ZnSi6P2 (#141) by DFT-r2SCAN -> density 2.78 g/cm3, energy relative to competing phases 39 meV per atom, atomisation energy per atom 4.17 eV atom⁻¹